DFT results

r²SCAN run on KAg3F6 in Cmmm finished: lattice parameter along the a axis = 7.868 Å, lattice constant b = 11.62 Å, calculated density = 4.831 g/cm^3, mean nearest-neighbour distance = 2.172 Å